Calculations on tetragonal Fe6PtPdNi2 in P4mm, tetragonal with HSEsol yield a net magnetic moment of 2.12 μB/atom.
Calculations on a P-for-N substitution in tetragonal Ca4Sn2N in I41/amd, tetragonal (substituted fraction x = 1/4) with HSE06 hybrid DFT yield a density of states within about 0.4 eV of the Fermi level of 0.399 states/eV per atom.
Calculations on the (10-10) rhombohedral V3Cr3Ge2 surface in R32, rhombohedral (7.5 Å slab) with HSE06 hybrid DFT yield a calculated band gap of 0.00 eV.
Calculations on hexagonal TiCoSi in P-62m, hexagonal with SevenNet-0 (machine-learned potential) yield a volume of 13.0 Å³/atom.
With vdW-DF-cx, we obtain for a sheet of hexagonal InGaS2 in P63mc, hexagonal (3L) a calculated band gap of 1.17 eV.
Calculations on the (101) tetragonal Co4PdAl5 surface in P4/mmm, tetragonal (5.5 Å slab) with BEEF-vdW yield a work function of 4.27 eV.
With r2SCAN meta-GGA, we obtain for hexagonal Zn3Se2Te in P63mc, hexagonal a lattice constant a of 4.108 Å, a lattice constant c of 20.24 Å, a density of 5.408 g/cm³, a mean distance to the nearest neighbour of 2.484 Å and a shortest distance between two atoms of 2.450 Å.
Calculations on monoclinic PdAu2Sn2Sb2 in C2/m, monoclinic with HSE06 hybrid DFT (remark: doubtful: it includes the strain energy of another functional's geometry) yield a formation energy of -0.24 eV/atom.
Calculations on the (110) surface of Ir2Co in I4/mmm (9.4 Å film) with DFT (PBEsol) yield a density of states within about 0.2 eV of the Fermi level of 1.337 states/eV per atom, a spin polarisation near the Fermi level of -14.76 % and a largest spin moment on one atom of 1.229 μB.
Calculations on the (11-20) surface of Hf2ZrC2N in P-3m1 (9.8 Å film) with r2SCAN+SOC yield a density of states within about 0.2 eV of the Fermi level of 0.283 states/eV per atom.
Calculations on the (101) surface of W3RuIr2 in P4/mmm (5.4 Å film) with r2SCAN meta-GGA yield a density of states within about 0.2 eV of the Fermi level of 0.776 states/eV per atom.
Calculations on a Mg-for-Sn substitution in tetragonal AuInSn in P42/mmc, tetragonal (substituted fraction x = 1/8) with HSE12s yield a density of states within about 0.4 eV of the Fermi level of 0.322 states/eV per atom.
With rVV10, we obtain for a sheet of HfTiSnS6 in Cm (2 layers) (remark: doubtful) an electron affinity of 5.94 eV.
Calculations on monoclinic CsCrTe2 in C2/m, monoclinic with MACE-MPA-0 (machine-learned potential) yield a bulk modulus of 34 GPa.
Calculations on a vanadium-for-Ti substitution in tetragonal PbTiO3 in P4mm, tetragonal (25% V doping) with HSE06 hybrid DFT (remark: doubtful: differences from other cells or methods may come from unequal k-meshes, smearings or other settings) yield a largest spin moment on one atom of 0.773 μB.
With OFR2, we obtain for tetragonal DyNi2P2 in I4/mmm, tetragonal a formation energy of -1.04 eV/atom.
Calculations on the (100) orthorhombic CoCrAs2 surface in Pmn21, orthorhombic (3.5 Å slab) with DFT (PBEsol) yield a surface energy of 1.04 J/m2.
With HSE06 hybrid DFT, we obtain for a W-for-Mo substitution (site 1 of 2) in monoclinic CaMoO4 in C2/m, monoclinic (25% W doping) a lattice constant a of 11.00 Å, a lattice constant b of 10.12 Å, a lattice constant c of 7.481 Å, a mean distance from the doped site to its 4 nearest neighbours of 1.773 Å and a change in volume per atom of 0.181 %.
With HSE06 hybrid DFT, we obtain for a neutral O interstitial in Cs4O5At in I4 (30-atom cell, from the pure elements) (remark: doubtful: it includes the strain energy of another functional's geometry) a formation energy of 2.04 eV.
With rev-vdW-DF2, we obtain for a sheet of hexagonal Ag2BrI in P63mc, hexagonal (1L) (remark: doubtful) an ionization energy of 6.21 eV.
With r2SCAN meta-GGA, we obtain for an Ag-for-Au substitution (5-fold site) in tetragonal Ba2Au3Zn4Ge in P-4m2, tetragonal (16.7% Ag doping) a lattice constant a of 4.667 Å, a lattice constant c of 10.39 Å, a mean distance from the doped site to its 5 nearest neighbours of 2.690 Å and a change in volume per atom of 0.774 %.
Calculations on the neutral Sr vacancy (site 2 of 2) in trigonal Sr3Cu4As4 in P-3m1, trigonal (periodic cell with 33 atoms) with r2SCAN meta-GGA yield a density of states within about 0.4 eV of the Fermi level of 0.401 states/eV per atom.
Calculations on a (100) film of V4Rh5 (about 8 Å thick ({110} on the underlying cubic axes), with Ru for the outermost Rh) with HSE06 hybrid DFT yield a work function of 3.85 eV.
Calculations on a Se-for-P substitution in monoclinic Zn3PBrI2 in Pm, monoclinic (substituted fraction x = 1/4) with PET-OMat-S (machine-learned potential) yield a substitution energy of 0.07 eV.